Simulation summary

[r2SCAN meta-GGA] tetragonal ordered Hf0.5Zr0.5O2 [P-4m2], -1.2% (001) biaxial strain: theoretical minimum direct band gap = 5.012 eV
[DFT (PBEsol)] MgC2 [P42/mnm], +3% biaxial strain in the (100) plane, other dimensions held (remark: doubtful): hole conductivity effective mass (directional harmonic mean) = 1.448 m₀
[DFT (PBEsol)] PtCu5 [P4/mmm]: mean atomic volume = 12.0 Å3/atom
[r2SCAN meta-GGA] tetragonal Mn2HgGa [P4/mmm] (remark: doubtful): heat of formation = 0.00 eV atom⁻¹
[LAK] monoclinic Nb2WSiGe5 [C2] (remark: doubtful: it includes the strain energy of another functional's geometry): heat of formation = -0.09 eV atom⁻¹
[DFT (PBEsol)] orthorhombic Sr2CaBi2 [Cmc21], +1% (001) biaxial strain: longest Bi bond length in the first coordination shell = 3.770 Å, (001) out-of-plane strain = -1.848 %
[SevenNet-l3i5+D3(BJ) (machine-learned potential)] C4H12Si [Pnma]: mean atomic volume = 9.0 Å3/atom
[DFT (PBEsol)] monoclinic Ni8In2Sb [C2/m]: mean atomic volume = 13.2 Å3/atom